r²SCAN run on Nd₂TiO₂N₂ (space group Cmce, No. 64) (remark: 4f moments left out) finished: net magnetization = 0.00 μ_B/atom
r²SCAN+rVV10 run on RbAsS₂ (space group C2/c, No. 15) finished: net magnetization = 0.00 μ_B/atom
r²SCAN+rVV10 run on spinel cadmium indium sulfide finished: net magnetization = 0.00 μ_B/atom
r²SCAN+rVV10 run on ZnAl2GeN4 (space group Pc) finished: net magnetization = 0.00 μ_B/atom
r²SCAN+rVV10 run on PbGe₂Se₃ (space group Cmc2₁, No. 36) finished: net magnetization = 0.00 μ_B/atom
r²SCAN run on Sc₃ZrSb₂ (space group I4/mmm, No. 139) (remark: the magnetic order is undecided) finished: net magnetization = 0.06 μ_B/atom
r²SCAN run on CaLuPd₂ (space group P4/mmm, No. 123) finished: net magnetization = 0.00 μ_B/atom
r²SCAN run on LiLaC (space group P4₂/mmc, No. 131) finished: net magnetization = 0.00 μ_B/atom
r²SCAN run on Ba₂ZnTeO₆ (space group Fm-3m, No. 225) finished: net magnetization = 0.00 μ_B/atom
r²SCAN+rVV10 run on In₉Ta₄F₂₄ (space group P-1, No. 2) finished: net magnetization = 0.00 μ_B/atom
r²SCAN run on SnSe (tin selenide) (space group P2₁3, No. 198) finished: net magnetization = 0.00 μ_B/atom
r²SCAN run on TlAgTe (space group Pnma, No. 62) finished: net magnetization = 0.00 μ_B/atom
r²SCAN run on Ca₅(BO₃)₃F (space group Cm, No. 8) finished: net magnetization = 0.00 μ_B/atom
r²SCAN run on Li2Zr5Se8 (space group C2/m) finished: net magnetization = 0.00 μ_B/atom
r²SCAN run on LiSi₈ (space group Amm2, No. 38) finished: net magnetization = 0.00 μ_B/atom
r²SCAN run on Zr₂TcIn (space group P4/mmm, No. 123) finished: net magnetization = 0.00 μ_B/atom
r²SCAN+rVV10 run on SrZnP₂ (space group I-4m2, No. 119) finished: net magnetization = 0.00 μ_B/atom
r²SCAN run on LaZn2Tl2 (space group I4/mmm) finished: net magnetization = 0.00 μ_B/atom
r²SCAN run on KTa₂O₅ (space group I4₁/amd, No. 141) finished: net magnetization = 0.00 μ_B/atom
r²SCAN run on Re₃BeAlSi₄ (space group P1, No. 1) finished: net magnetization = 0.00 μ_B/atom
r²SCAN run on Pt₂CuAu (space group R-3m, No. 166) finished: net magnetization = 0.00 μ_B/atom
PBE run on PdAuAl4 (space group P4/mmm) finished: net magnetization = 0.00 μ_B/atom
r²SCAN+rVV10 run on RuAl₂ (space group Fddd, No. 70) finished: net magnetization = 0.00 μ_B/atom
r²SCAN+rVV10 run on K₂PdS₂ (space group Immm, No. 71) finished: net magnetization = 0.00 μ_B/atom